Calculated properties

At the r2SCAN with hybrid band edges level, a film of a-Be₀.₅Hf₀.₅O₀.₉₁N₀.₃₉ on Si (remark: a learned potential made the glass; this method failed its lab check) shows a conduction-edge offset (Be₀.₅Hf₀.₅O₀.₉₁N₀.₃₉ minus Si) of 1.34 eV and a valence-edge offset (barrier for holes from Si into Be₀.₅Hf₀.₅O₀.₉₁N₀.₃₉) of 2.327 eV. According to r2SCAN+rVV10 with HSE06 band edges, a NiSi₂(110) [Fm3̄m]/ZnSiAs₂(110) [I4̄2d] stack (remark: this method failed a lab check: a barrier's change between two metals on one substrate) has a Schottky barrier Φn of 0.98 eV and a Schottky barrier Φp of 0.71 eV.